{"formula": "Mn3Ba3O7", "sg": "#15", "xc": "a test of r2SCAN's magnetic order (no splitting calculated)", "mean altermagnetic splitting in HSE06 [eV]": 0.000}
{"formula": "NiFeO5As", "sg": "#74", "xc": "a test of r2SCAN+U's magnetic order (no splitting calculated)", "mean altermagnetic splitting in HSE06 [eV]": 0.000}
{"formula": "CoGeSe3", "sg": "#132", "xc": "a study of an altermagnet's splitting in HSE06 (with r2SCAN's k-mesh correction)", "mean altermagnetic splitting in HSE06 [eV]": 0.067}
{"formula": "Mn4SeS3", "sg": "Imm2", "xc": "a study of an altermagnet's splitting in HSE06 (with r2SCAN's k-mesh correction)", "remark": "from a coarse k-mesh", "mean altermagnetic splitting in HSE06 [eV]": 0.247}
{"formula": "CrOF", "sg": "#31", "xc": "a study of an altermagnet's splitting in HSE06 (with r2SCAN+U's k-mesh correction)", "mean altermagnetic splitting in HSE06 [eV]": 0.032}
{"formula": "NbI4", "sg": "#36", "xc": "a test of r2SCAN+rVV10's magnetic order (no splitting calculated)", "mean altermagnetic splitting in HSE06 [eV]": 0.000}
{"formula": "CoIBr", "sg": "I212121", "xc": "a study of an altermagnet's splitting in HSE06 (with r2SCAN's k-mesh correction)", "mean altermagnetic splitting in HSE06 [eV]": 0.076}
{"formula": "RhCa2O4", "sg": "#55", "xc": "a test of r2SCAN's magnetic order (no splitting calculated)", "mean altermagnetic splitting in HSE06 [eV]": 0.000}